When boron-doped wurtzite AlN (16.7% of cation sites) with dopants filling consecutive basal planes in turn (Al40B8N48 supercell, zero stress) is calculated with r2SCAN+rVV10, the stiffened longitudinal acoustic velocity along c is 11.56 km/s. We ran r2SCAN on r2SCAN+rVV10 geometries on a surface O atom (bonded to Si, and to Hf of the adsorbate; accepting an H bond from N; level with the adsorbate-free surface's top heavy atom) beside intact adsorbed HfCl4 on Si3N4(0001) (β phase, OH: 6.0 nm⁻², NH: 6.0 nm⁻²) (surface concentration Γ = 0.67 nm⁻²) (remark: the surface is metastable, as it has a lower form; a bond of the surface opens) and found that its O Bader charge (ground state) is -1.47 e and its net Bader charge of the core-ionized oxygen atom, core-hole charge included is -0.86 e. When Si-Ge bond oxidation by H2O2 + HF in water (SiGe, cluster model Si(GeH3)(OH)2-GeH3) (3 further explicit waters, etchant at 1 mol/L, its parts already together, an alternative to the lowest path found, multistep oxidation) is calculated with ωB97M-V/SMD//B3LYP-D4 (remark: this method missed its lab check; ωB97M-V's barriers for Ge and SiGe are far above those from measured etch rates), the free energy of activation ΔG_act (25 °C, max. rise from reactants or any prior minimum) is 92.1 kJ/mol. We ran RPBE ΔSCF on r2SCAN+rVV10 geometries on an O atom (bonded to C and Hf, and to Cu of the surface; one of 2 alike) of intact adsorbed Hf(OMe)4 on clean Cu(111) surface (surface concentration Γ = 1.14 nm⁻²) (remark: its lab check passed, but had no case like this) and found that its Fermi-referenced O 1s XPS binding energy calibrated to a single measured peak is 531.09 eV. When a Zn atom (bonded to 4 O; 3.92 Å from the defect) at an O vacancy holding one H (charge -1; as H on metal; the missing O was bonded to 1 In, 1 Ga and 1 Zn; nearest metals Zn at 2.0 Å, In at 2.1 Å, Ga at 2.2 Å, Ga at 2.6 Å and Ga at 2.9 Å) in amorphous InGaZnO4 is calculated with LAK on r2SCAN geometries (remark: such values missed their lab check; a learned potential made the glass; it may ionize in a larger cell; metals trap two of the electrons, and in HSE06 such forms are almost never as stable as charge +1), the ⁶⁷Zn NMR quadrupolar coupling parameter C_Q is -20.5 MHz. When an O atom (neighbours Ga at 1.78 Å (which has 3 O), Zn at 1.96 Å (4 O), Zn at 2.02 Å (4 O); 3.41 Å from the defect) at an O vacancy (charge +2; the missing O was bonded to 1 In, 1 Ga and 2 Zn; nearest metals Zn at 2.4 Å, In at 2.5 Å, Zn at 2.7 Å, Zn at 2.9 Å and Ga at 3.0 Å) in amorphous In-Ga-Zn oxide (In:Ga:Zn = 1:1:2) (1 eV broadening, energy scale calibrated to ZnO's measured peak) is calculated with r2SCAN with a full core hole (remark: not checked against measurements; a learned potential made the glass; includes a lasting rearrangement of the glass), the absolute height of the 1st of 3 peaks in the oxygen K-edge absorption spectrum is 0.87 Mb, the O K-edge XAS peak cross-section (peak 2 of 3) is 0.78 Mb and the O K-edge XANES intensity at the top of peak 3 of 3 (as a cross section) is 0.76 Mb. We ran PBE0-D3(BJ)//ωB97X-D3(BJ) on the gas-phase dissociative electron attachment e⁻ + RuMe(CO)2 → RuMe(CO)⁻ + CO (remark: not checked against measurements; a ground state's spin is unsure) and found that its 0 K thermochemical limit for the reaction is 0.65 eV. When the complex formed by an antimony substitutional and a gold substitutional in elemental silicon (spin magnetic moments of 2 and 1 μB in charge states 0 and -1, respectively) is calculated with HSE06 + one-dimensional multiphonon theory (remark: the spin is unsure; from an extrapolated curve; other routes probably dominate; such values missed their lab check badly, and real capture can be far faster), the σ_p(T = 300 K) for direct multiphonon capture of a hole at a defect of charge -1 is 4.9e-21 cm², the σ_p(T = 450 K) for direct multiphonon capture of a hole at a defect of charge -1 is 5.7e-19 cm², the direct multiphonon rate coefficient for hole capture at T = 300 K into the defect with initial charge q = -1 is 7.6e-14 cm³/s and the E_a(σ_p) near 300 K, q = -1 before capture is 0.34 eV. When La in place of Hf paired with a vacancy of O at the 180° domain wall on (100) in polar orthorhombic (Pca21) HfO2 (with the tetragonal pattern reversed and the polar layers in register, charge +1, defect at (0, 0, 0) and (0.25, -0.25, 0.25) of the non-polar parent's cell, 3-fold O site, one defect per 51 Å² of wall, wall moving with oxygen crossing the cation plane) is calculated with r2SCAN on r2SCAN+rVV10 geometries (remark: not checked against measurements), the barrier to domain-wall motion in the defect-free reference, same wall area is 0.090 eV. When heavily doped Si (Fd-3m) with Sn substituting for 1.56% of the host atoms (7.7×10²⁰ cm⁻³) (periodically repeated neutral dopants, lattice constants fixed at the undoped r2SCAN values, no SOC) is calculated with HSE06 on r2SCAN geometries (remark: not checked against measurements), the host-core-aligned shift of the valence band maximum (VBM) with doping is 0.040 eV, the unfolded weight at the valence band edge E_v is 97 %, the Sn contribution to the valence band maximum is 4.6 %, the shift of the conduction band minimum on doping, referenced to the host atomic cores is -0.001 eV, the spectral weight retained by the conduction band edge is 99 % and the tin character of the conduction band edge is 2.2 %. We ran harmonic transition-state theory on RPBE//rev-vdW-DF2 on *Mo(NH2)F → *MoF + *NH2 on β-Mo2N(001) (Mo/N-terminated) and found that its log10 of the rate constant of the forward reaction in s⁻¹ at 200 °C is 4.9, its log10 of the rate constant of the forward reaction in s⁻¹ at 300 °C is 6.5, its log10 of the rate constant of the forward reaction in s⁻¹ at 400 °C is 7.6 and its log10 k_b (s⁻¹ per site, unit coverages) at 300 °C is 9.2. We ran rev-vdW-DF2 on one N atom replacing one Al atom 5.7 Å under the Al-terminated (100) face of NiAl (N moves off-site on relaxation) (remark: this method missed its lab check on pure metals; the clean slab may be magnetic; run without spin, though it may be magnetic) and found that its E_subst for N replacing Al, with μ(N) = E(NH3, gas) − (3/2)E(H2, gas) and μ(Al) = E(solid Al) per atom is 4.15 eV. We ran PBE0-D3(BJ)/SMD//B3LYP-D4 on aqueous-phase Si–C scission by HF in the Si(OH)F2-CH2SiH3 cluster model of SiC or SiCO (3 added explicit waters, c(etchant) = 1 mol/L, associative path instead of the lowest path located) (remark: this method missed its lab check) and found that its free energy of activation ΔG_act (25 °C, max. rise from reactants or any prior minimum) is 145.0 kJ/mol. When lanthanum replacing silicon in titanium disilicide (Fddd, #70) (Δμ_i ≤ 0 and vacancy E_f ≥ 0 as the only bounds on the rich limits, no limits from other compounds) is calculated with PBEsol on r2SCAN geometries (remark: not checked against measurements; may not be converged with the cell's size), the heat of solution of bulk lanthanum at the Ti-rich limit is 2.22 eV and the heat of solution of bulk lanthanum at the Si-rich limit is 3.22 eV. When the gas-phase dissociative electron attachment e⁻ + Mo(NtBu)(NMe2) → Mo(NtBu) + NMe2⁻ is calculated with B2GP-PLYP-D3(BJ)//ωB97X-D3(BJ) (remark: not checked against measurements; a ground state's spin is unsure; spin-contaminated), the 0 K thermochemical limit for the reaction is 3.21 eV. We ran DFT-HSE06 on cation-deficient wurtzite Al0.75Sc0.25N with 2.08% of cation sites vacant to compensate Si on 6.25% of cation sites (fully relaxed, single Al32Sc12Si3N48 SQS) (remark: the same calculation in r2SCAN+rVV10 missed its lab check) and found that its ε_xx^∞ (x ⊥ c) is 4.60 and its electronic contribution-only relative permittivity ε_∞,33, 3 ∥ c is 4.80. When H2O2-mediated cleavage of the Hf–N bond in aqueous solution (O–O bond preserved, oxidised hafnium nitride surface modelled as a Hf(OH)3-NHHf(OH)3 cluster) (3 extra explicit H2O, [etchant] = 1 M, incoming ligand coordinates to the metal first) is calculated with LC-ωPBE-D3(BJ)/SMD//B3LYP-D4 (remark: this method missed its lab check; the metal has fewer neighbors than in many solids, so may react far more easily than its film; the metal may hold too few waters; ωB97M-V's barriers on metals are below measured ones; forms with a further bridge, which can be much lower, were left out), the free energy of activation ΔG_act (25 °C, max. rise from reactants or any prior minimum) is 63.0 kJ/mol and the per-bond log10 TST rate (rate in s⁻¹) for 1 M etchant at T = 25 °C is 1.8. When a Si atom (bonded to N and 3 C; one of 2 alike) of intact adsorbed SiMe3(NHSiMe3) on Ir(111), with a quarter layer of O in fcc hollows (2×2) (coverage 0.98 per nm²) is calculated with r2SCAN+rVV10, the Si–N bond length is 1.74 Å, the minimum Si–C bond length is 1.87 Å, the distance from Si to its farthest bonded C neighbor is 1.88 Å and the vertical distance above the highest heavy atom of the adsorbate-free surface is 3.0 Å. We ran DFT-r2SCAN on the intrinsic stacking fault on (111) in a random diamond-cubic Ge0.75Sn0.25 alloy (neglecting segregation) (remark: this method missed its lab check) and found that its stacking fault energy is 65.5 mJ/m². We ran rev-vdW-DF2 on the dissociation step *(CH3)2NNH2 → *N(CH3)2 + *NH2 on N/Rh(111) with 6.0 N atoms per nm² already on the surface (periodic surface cell of 1.01 square nanometres) (remark: this method missed its lab check on clean surfaces' barriers; the layer has a lower arrangement that the search missed; the layer rearranges into a higher form than its reference, and a lower one may exist) and found that its activation barrier relative to the adsorbed reactant is 0.72 eV, its reverse E_a relative to isolated adsorbed products is 1.07 eV and its transition-state destabilization relative to the clean surface, both energies referenced to the gas (positive = less stable) is 0.30 eV. We ran DFT-r2SCAN on an O atom (bonded to 1 In and 2 Ga; 2.94 Å from the defect) at interstitial H (charge -1; as a hydroxyl; nearest metals Ga at 2.4 Å, Ga at 2.5 Å, In at 2.7 Å, Ga at 2.8 Å and In at 3.0 Å) in amorphous ternary oxide containing indium and gallium in a mole ratio of 3 to 1 (remark: such values missed their lab check; a learned potential made the glass; it may ionize in a larger cell; metals trap two of the electrons, and in HSE06 such forms are almost never as stable as charge +1; includes a lasting rearrangement of the glass) and found that its ¹⁷O quadrupole coupling constant (C_Q) is 5.19 MHz and its electric field gradient asymmetry parameter is 0.14. We ran HSE06 ΔSCF on r2SCAN+rVV10 geometries on a B atom (bonded to 3 Cl, and to O of the surface) of intact adsorbed BCl3 on amorphous Al2O3 with 7.2 OH per nm² (coverage 0.90 per nm²) (remark: its lab check passed, but had no case like this; one small patch, and a learned potential made the glass; the surface is metastable, as it has a lower form; a bond of the surface opens) and found that its E_B(B 1s) (adsorbate-free surface E_vac = 0, calibrated to one experimental line) is 198.00 eV. We ran r2SCAN+rVV10 on wurtzite AlN containing 8.33 at.% yttrium relative to total cations ((0001) film, 0% biaxial strain, one Al44Y4N48 SQS) and found that its density is 3.516 g/cm³, its effective polar phonon frequency for E ⊥ c is 637 cm-1 and its effective polar phonon frequency along c is 567 cm-1. When the reaction AlH2(N(CH3)3)* → AlH2* + N(CH3)3* on W(110) is calculated with optB88-vdW//rev-vdW-DF2 (remark: the same calculation in rev-vdW-DF2 missed its lab check), the activation barrier relative to the adsorbed reactant is 1.08 eV.